Simulation summary

FeTi4(100) surface (space group I4/m) (10.6 Å film) was studied in OFR2, where its work function equals 3.73 eV.
Within TM, a neutral Zn-on-Zr antisite in Zr4ZnGa (space group P4/mcc) (24-atom cell, from the pure elements) (remark: doubtful: it includes the strain energy of another functional's geometry) is found to have a formation energy of 0.99 eV.
Within LDA, As3SbY4 (space group Cmmm) is found to have a N(E) within ~0.4 eV of EF of 0.141 states/eV per atom.
Within optB88-vdW, Al substituting for Zn (site 1 of 2) in Zn2GeO4 (space group R-3) (1 in 12) (remark: doubtful: it includes the strain energy of another functional's geometry) is found to have a substitution energy E_sub of -2.59 eV.
Within mBEEF, Y2TaPt4Ge3 (space group C222) is found to have a N(E) within ~0.4 eV of EF of 0.533 states/eV per atom.
Within MACE-MPA-0 (machine-learned potential), Zr2Ni2GaSb (space group I-42d) is found to have a B0 of 138 GPa.
FeSbSe(010) surface (space group P2_1/c) (12.1 Å film) was studied in WC (remark: doubtful: it includes the strain energy of another functional's geometry), where its surface energy equals 1.20 J/m^2.
Within r2SCAN, NiPt2(001) surface (space group I4_1/amd) (22.8 Å film) is found to have a work function of 5.39 eV.
Mn5Si (space group P4/mmm) was studied in r2SCAN (remark: doubtful: it relaxed to a cell whose proportions differ from the given one's by over 8%), where its mean atomic volume equals 14.1 A^3/atom.
CoAg (space group P-3m1) was studied in PBEsol, where its lattice constant a equals 2.689 angstrom and its c-axis length equals 8.756 angstrom.
Mg2Pd8Pt3(010) surface (space group P-1) (17.7 Å film) was studied in r2SCAN, where its work function equals 4.44 eV.
Within PBEsol, Bi substituting for Se in PbSe2 (space group Pa-3) (1 in 16) is found to have a theoretical electronic gap between occupied and empty levels of 0.000 eV and a theoretical largest energy gap near the Fermi level of 0.289 eV.
Within r2SCAN+D4, Al2Au3 (space group R-3m) is found to have a mean atomic volume of 16.8 A^3/atom.
Be at the Co position (BeCo) in BCo2 (space group I4/mcm) (1 in 16) was studied in PBEsol, where its N(E) within ~0.4 eV of EF equals 0.998 states/eV per atom, its spin polarization ratio near the Fermi energy equals -39.09 %, its total spin magnetic moment of the cell equals 11.6 μ_B and its maximum site-projected spin moment equals 1.016 μ_B.
Bi2FeO6Sn(010) surface (space group P2_1/c) (9.0 Å film) was studied in PBEsol, where its surface energy equals 0.68 J/m^2.
Within HSE06, Ir at the Rh position (IrRh) in O6RhSr3Y (space group R-3c) (1 in 4) is found to have a lattice constant a of 9.765 angstrom, a c-axis length of 11.32 angstrom, a mean dopant-site bond length (CN = 6) of 2.086 angstrom and a volume change per atom of 0.167 %.
Ag4BaMg4Sr3 (space group Amm2) was studied in PET-OMat-S (machine-learned potential), where its polycrystalline transverse sound velocity equals 1.642 km s⁻¹ and its θD^el equals 176.7 K.
Within MACE-MPA-0 (machine-learned potential), K at the Sr position (KSr) (12-fold site) in In11Sr3 (space group C2/m) (1 in 6) is found to have a substitution energy E_sub of 0.92 eV.
Within LDA, a neutral vacant Y site (VY) in C2MnRuY (space group I-4m2) (25-atom cell) is found to have a N(E) within ~0.4 eV of EF of 0.706 states/eV per atom, a spin polarization ratio near the Fermi energy of -7.30 %, a total spin magnetic moment of the cell of 1.735 μ_B and a maximum site-projected spin moment of 0.391 μ_B.
Ca at the K position (CaK) in beta1-F6K2U (25% Ca) was studied in r2SCAN-L, where its total spin magnetic moment of the cell equals 5 μ_B and its maximum site-projected spin moment equals 2.450 μ_B.
The (101) surface of BaIn2Te4 (space group P4/nbm) (8.1 Å film) was studied in HSE06, where its nearest-neighbor distance averaged over all atoms equals 2.838 angstrom, its film thickness (nucleus to nucleus) equals 7.494 angstrom and its minimum interatomic distance equals 2.625 angstrom.
Within PBEsol, a neutral vacant B site (VB) (site 2 of 2) in B8MgTa3 (space group P6/mmm) (48-atom cell, from the pure elements) is found to have a formation energy of 0.26 eV.
Within r2SCAN, Zr at the Ta position (ZrTa) in C4TaTi7 (space group R3m) (1 in 4) is found to have a lattice constant a of 6.135 angstrom, a c-axis length of 14.96 angstrom, a mean dopant-site bond length (CN = 3) of 2.246 angstrom and a volume change per atom of 0.903 %.
CaIrSn3(100) surface (space group I4mm) (9.5 Å film) was studied in MVS, where its theoretical bandgap energy equals 0.00 eV.
A neutral interstitial O atom (O_{i}) in BaBr2H (space group P2/m) (32-atom cell) was studied in TASK, where its theoretical largest energy gap near the Fermi level equals 6.901 eV and its theoretical electronic gap between occupied and empty levels equals 6.901 eV.
Within GAM, Ba2HgSb2 (space group Cmc2_1) (remark: doubtful: the gap is so narrow that the bands may be crossed or inverted) is found to have a theoretical bandgap energy of 0.11 eV.
I6NbRb (space group R-3) was studied in PBEsol, where its mass per unit volume equals 5.033 g/cm3, its nearest-neighbor distance averaged over all atoms equals 2.884 angstrom, its lattice constant a equals 10.66 angstrom, its c-axis length equals 9.445 angstrom and its mean nearest-neighbour distance of I equals 2.745 angstrom.
Within r2SCAN+D3(BJ), Hf2SSe3 (space group Pmn2_1) is found to have a CBM effective mass of 0.55 m₀.
Sn substituting for B (5-fold site) in MgB4 (space group Pnma) (1 in 32) was studied in HSE06, where its theoretical largest energy gap near the Fermi level equals 0.265 eV and its theoretical electronic gap between occupied and empty levels equals 0.000 eV.
Within HSE06, Si at the Fe position (SiFe) in D019 Fe3Ga (1 in 18) is found to have a N(E) within ~0.4 eV of EF of 0.357 states/eV per atom, a spin polarization ratio near the Fermi energy of -31.43 %, a total spin magnetic moment of the cell of 47.49 μ_B and a maximum site-projected spin moment of 3.028 μ_B.
Within PBEsol, Mg4Ce2PtCu (space group Amm2) is found to have a ΔEf of -0.29 eV atom⁻¹.
Within vdW-DF-cx, C2SnTi6Tl (space group Fm-3m) is found to have a ΔEf of -0.62 eV atom⁻¹.